| compound | symmetry | theory | bulk modulus [GPa] |
|---|---|---|---|
| TiSiO4 (titanium orthosilicate) | Cmmm | N12 | 266 |
| Zn3InO4 | I-42m | GGA-PBEsol | 129 |